Simulation summary

When a 2D form of WSe₂ is calculated with r²SCAN, the lattice constant a is 3.314 Å and the height between the outermost atoms is 3.322 Å.
When rutile-type VF₂ is calculated with GGA-PBE, the lattice constant a is 4.829 Å, the lattice constant c is 3.286 Å, the density is 3.854 g/cm³, the mean distance to the nearest neighbour is 2.093 Å and the shortest distance between two atoms is 2.093 Å. When it is measured, a = 4.803, c = 3.235 Å (rutile) and the density is 3960 kg/m³ (tetragonal).
When zinc-blende CuCl (F4̄3m) is calculated with r²SCAN, the lattice constant a is 5.358 Å, the density is 4.276 g/cm³, the mean distance to the nearest neighbour is 2.320 Å and the shortest distance between two atoms is 2.320 Å. When CuCl (F-43m) is measured, a = 5.406 Å (γ, cubic, 298 K) and the density is 4.14 g/cm³ (nantokite, measured specific gravity).
When Al_Pb (site 2 of 2) in Pb₃SSe₂ (C2/m) (sublattice concentration 1/15) is calculated with r²SCAN, the lattice constant a is 7.539 Å, the lattice constant b is 12.87 Å, the lattice constant c is 4.296 Å, the mean distance from the doped site to its 6 nearest neighbours is 2.600 Å and the change in volume per atom is -1.500 %.